We ran rev-vdW-DF2 on SbTaAs2Cl2 (No. 187) and found that its density of states within about 0.2 eV of the Fermi energy is 0.518 states/eV per atom.
We ran r²SCAN on TiPt3Si4 (Pm) (+3% biaxial strain in the (001) plane) (remark: doubtful: the average over energy may be far from the value at the Fermi level itself, and can even change the other way) and found that its density of states within about 0.2 eV of the Fermi energy is 0.517 states/eV per atom.
We ran r²SCAN on ErHgSn (No. 216) and found that its density of states within about 0.2 eV of the Fermi energy is 2.804 states/eV per atom, its average Fermi velocity is 1.269 10⁵ m/s, its spin polarization P close to the Fermi level is -81.06 % and its maximum spin magnetic moment on a single atom is 2.576 μ_B.
When RuPd2NiSi4 (No. 6) is calculated with PBE, the density of states within about 0.2 eV of the Fermi energy is 0.263 states/eV per atom.
When HfSnSe4 (P4/mmm) (on the lattice of HfVSe4) is calculated with LDA, the density of states within about 0.2 eV of the Fermi energy is 0.468 states/eV per atom.
When Ni2Au2In3Sn3 (No. 156) is calculated with PBEsol, the density of states within about 0.2 eV of the Fermi energy is 0.330 states/eV per atom.
We ran r²SCAN on TaTiRe2 (No. 10) and found that its density of states within about 0.2 eV of the Fermi energy is 0.483 states/eV per atom.
We ran PBE on Fe2Co2Ni (R3m) and found that its density of states within about 0.2 eV of the Fermi energy is 0.949 states/eV per atom, its spin polarization P close to the Fermi level is -57.40 % and its maximum spin magnetic moment on a single atom is 2.546 μ_B.